DFT results

[DFT (r2SCAN)] SnIrCa (space group Pnma, No. 62): heat of formation = -0.64 eV per atom
[DFT (r2SCAN)] Pd3Pt2 (space group I4/mmm): heat of formation = -0.03 eV per atom